Hf2Ge(101) (space group I4/mcm), 6.1-Å-thick slab by PBEsol → WF 3.53 eV
HfNb2Ge, (001)-oriented slab, about 8 Å thick, orientation given in the ordered crystal's axes, with zirconium in place of the outermost niobium by HSE12s → WF 4.04 eV
GdScSi(100) (space group I4/mmm), 8.3-Å-thick slab by r²SCAN → WF 3.42 eV
BaZrPd2Sb2(10-10) (space group P-3m1), 11.8-Å-thick slab by HSE06 → WF 4.12 eV
InAu3Sn(100) (space group Pmmn), 5.5-Å-thick slab by MS1 → WF 4.46 eV
RuPt5Pd4(110) (space group P4/mmm), 3.9-Å-thick slab by HSE06 → WF 5.42 eV
Sc2Zr2N3, (001) film, about 11 Å thick (on the ordered crystal's own axes) by mBEEF → WF 3.49 eV
YSc2Sb3 (space group I4/mmm), (100) surface, 6.3 Å film by r²SCAN → WF 4.17 eV
RuIrO4(110) (space group I41md), 8.9-Å-thick slab by r²SCAN → WF 5.93 eV
Sc2Pd2Ag (space group P4/mbm), (100) surface, 3.7 Å film by SOGGA → WF 3.85 eV
Ag4Al3(010) (space group Cm), 7.4-Å-thick slab by r2SCAN+D3(BJ) → WF 4.11 eV
Zr6B2CS3(100) (space group C2/m), 7.5-Å-thick slab by r2SCAN+SOC → WF 3.59 eV
Co2WSi2(100) (space group I4/mmm), 5.3-Å-thick slab by HSE06 → WF 4.93 eV
Ti6CuTe2, (10-10) film, about 12 Å thick (on the ordered crystal's own axes), with V for the outermost Ti by LDA → WF 3.55 eV
TaCrN(10-10) (space group P31m), 8.7-Å-thick slab by r²SCAN (remark: doubtful) → WF 3.79 eV
CsIF(001) (space group I4/mmm), 10.5-Å-thick slab by r²SCAN → WF 6.30 eV